{"compound": "Tl3SbAs2Te6", "space_group": "C2/m", "method": "LDA", "remark": "doubtful: it includes the strain energy of another functional's geometry", "energy of mixing from TlAsTe2 and TlSbTe2 in the R-3m structure [meV/atom]": 4.855}